[DFT-PBEsol] Cs2K3NaH4F2 (C2), +0.5% biaxial strain in the (001) plane: lowest optical phonon at the zone centre (negative if imaginary) = -53.13 cm⁻¹, mean electronic relative permittivity = 2.705, long-wavelength refractive index (mean over directions) = 1.645